First-principles data

* chlorine-terminated Si(001)-2×1 surface, reaction GeH4(g) + Cl* → H* + GeH3Cl(g) (exchange with a surface group; the two bonds swap partners) at a surface Si atom, 2.36 nm² cell: transition-state theory on rev-vdW-DF2//r²SCAN+rVV10 (remark: not checked against measurements) lg(r/s⁻¹) per free surface site, gas → TS, 1 Torr, 400 °C -7.9, lg(r/s⁻¹) per free surface site, gas → TS, 1 Torr, 600 °C -5.3, lg(r/s⁻¹) per free surface site, gas → TS, 1 Torr, 800 °C -3.6, lg(r/s⁻¹) per free surface site, gas → TS, 1 Torr, 1000 °C -2.5
* hydroxylated α-cristobalite SiO2(101) with 4.9 single silanols per nm², reaction O-H* + GaMe3 → O-GaMe2* + CH4 (first ligand exchange), 1.63 nm² cell: transition-state theory on r²SCAN+rVV10 (remark: this method missed its lab check on barriers) lg(r/s⁻¹) per free surface site, gas → TS, 1 Torr, 100 °C 2.0, lg(r/s⁻¹) per free surface site, gas → TS, 1 Torr, 200 °C 1.7, lg(r/s⁻¹) per free surface site, gas → TS, 1 Torr, 300 °C 1.5, lg(r/s⁻¹) per free surface site, gas → TS, 1 Torr, 400 °C 1.4, log10 k (s⁻¹) for barrier crossing from the adsorbed state, 100 °C 4.7, log10 k (s⁻¹) for barrier crossing from the adsorbed state, 200 °C 6.4